According to HSE06 on r²SCAN geometries, an O atom (bonded to 2 Ga and 1 Zn; 3.46 Å from the defect) at interstitial H (charge -1; as a hydroxyl; nearest metals Ga at 2.2 Å, Ga at 2.2 Å, Zn at 2.4 Å, Ga at 2.9 Å and Ga at 3.1 Å) in amorphous Ga-Zn oxide (Ga:Zn = 2:1) (remark: such values missed their lab check; a learned potential made the glass; metals trap two of the electrons) has a C_Q (e²qQ/h) of ¹⁷O of 4.87 MHz.
According to r²SCAN, an O atom (bonded to 2 In and 2 Ga; 3.94 Å from the defect) at interstitial H (charge -1; as H on metal; nearest metals In at 1.7 Å, Ga at 2.6 Å, In at 2.8 Å, In at 3.0 Å and In at 3.4 Å) in a-InGaO (In:Ga = 2:1) (remark: such values missed their lab check; a learned potential made the glass; usually not the lowest form at this charge; includes a lasting rearrangement of the glass; the sign means little, as η is near 1) has a C_Q (e²qQ/h) of ¹⁷O of -1.73 MHz and a quadrupolar asymmetry parameter η_Q of 0.97.
According to r²SCAN, an O atom (bonded to 2 In and 2 Zn; 3.03 Å from the defect) at an O vacancy with one H 3.3 Å away (charge -1; as H on metal; the missing O was bonded to 3 In and 1 Zn; the metals nearest to the vacant site are In at 1.8 Å, In at 1.9 Å, In at 2.0 Å, In at 3.4 Å and In at 3.5 Å) in a-InZnO (In:Zn = 2:1) (remark: such values missed their lab check; a learned potential made the glass; metals trap two of the electrons, and in HSE06 such forms are almost never as stable as charge +1) has a C_Q (e²qQ/h) of ¹⁷O of 1.38 MHz and a quadrupolar asymmetry parameter η_Q of 0.74.
According to LAK on r²SCAN geometries, an O atom (bonded to 3 Ga; 3.25 Å from the defect) at an O vacancy holding one H (charge +1; as H on metal; the missing O was bonded to 1 In and 2 Ga; nearest metals Ga at 1.6 Å, In at 2.3 Å, Ga at 2.7 Å, Ga at 2.9 Å and Ga at 3.2 Å) in a-InGaO (In:Ga = 1:5) (remark: such values missed their lab check; a learned potential made the glass; includes a lasting rearrangement of the glass) has a C_Q (e²qQ/h) of ¹⁷O of 5.68 MHz.
According to LAK on r²SCAN geometries, an O atom (bonded to 1 In and 2 Ga; 3.15 Å from the defect) at interstitial H (charge +1; as a hydroxyl; nearest metals Ga at 2.4 Å, Ga at 2.5 Å, In at 2.5 Å, Ga at 2.6 Å and In at 2.8 Å) in a-InGaO (In:Ga = 1:2) (remark: such values missed their lab check; a learned potential made the glass) has a C_Q (e²qQ/h) of ¹⁷O of 5.30 MHz.
At the LAK on r²SCAN geometries level, an O atom (bonded to 2 Ga and 1 Zn; 3.36 Å from the defect) at interstitial H (charge -1; as a hydroxyl; nearest metals Ga at 2.4 Å, Ga at 2.5 Å, Ga at 2.6 Å, Ga at 2.6 Å and Ga at 2.9 Å) in a-GaZnO (Ga:Zn = 5:1) (remark: such values missed their lab check; a learned potential made the glass; metals trap two of the electrons; includes a lasting rearrangement of the glass) shows a C_Q (e²qQ/h) of ¹⁷O of 4.72 MHz.
At the LAK on r²SCAN geometries level, an O atom (bonded to 1 In and 2 Ga at 1.81 to 2.12 Å) in non-crystalline In–Ga–Zn oxide with [In]:[Ga]:[Zn] = 1:4:1 (undefected host, quenched structure no. 8) (remark: such values missed their lab check; a learned potential made the glass) shows a C_Q (e²qQ/h) of ¹⁷O of 4.89 MHz.
At the HSE06 on r²SCAN geometries level, an O atom (bonded to 2 In and 2 Ga; 3.27 Å from the defect) at an O vacancy (charge 0; the missing O was bonded to 2 In and 2 Ga; nearest metals Ga at 1.6 Å, In at 1.8 Å, In at 2.5 Å, Ga at 2.8 Å and Zn at 2.9 Å) in non-crystalline In–Ga–Zn oxide with [In]:[Ga]:[Zn] = 2:3:1 (remark: such values missed their lab check; a learned potential made the glass) shows a C_Q (e²qQ/h) of ¹⁷O of 3.18 MHz.
According to LAK on r²SCAN geometries, an O atom (bonded to 2 In and 1 Ga; 3.41 Å from the defect) at an O vacancy holding two H (charge 0; as two H on metals; the missing O was bonded to 3 In and 1 Ga; nearest metals In at 1.9 Å, In at 2.1 Å, Ga at 2.4 Å, In at 2.5 Å and In at 3.9 Å) in a-InGaO (In:Ga = 1:1) (remark: such values missed their lab check; a learned potential made the glass) has a C_Q (e²qQ/h) of ¹⁷O of 3.15 MHz.
At the LAK on r²SCAN geometries level, an O atom (bonded to 2 Ga and 1 Zn; 2.83 Å from the defect) at an O vacancy holding two H (charge +2; as one H on metal and a hydroxyl; the missing O was bonded to 2 Ga and 1 Zn; nearest metals Zn at 1.7 Å, Ga at 1.8 Å, Ga at 3.0 Å, Ga at 3.1 Å and Ga at 3.6 Å) in a-GaZnO (Ga:Zn = 1:1) (remark: such values missed their lab check; a learned potential made the glass; includes a lasting rearrangement of the glass) shows a C_Q (e²qQ/h) of ¹⁷O of 4.50 MHz.
At the LAK on r²SCAN geometries level, an O atom (bonded to 1 In and 2 Ga; 3.68 Å from the defect) at an O vacancy with one H 2.1 Å away (charge -1; as H on metal; the missing O was bonded to 1 Ga and 3 Zn; the metals nearest to the vacant site are Ga at 1.7 Å, Zn at 1.8 Å, Zn at 2.0 Å, Zn at 2.6 Å and Zn at 2.7 Å) in amorphous InGaZnO4 cooled from the melt at 270 K/ps (remark: such values missed their lab check; a learned potential made the glass; it may ionize in a larger cell; metals trap two of the electrons, and in HSE06 such forms are almost never as stable as charge +1; includes a lasting rearrangement of the glass) shows a C_Q (e²qQ/h) of ¹⁷O of 4.15 MHz.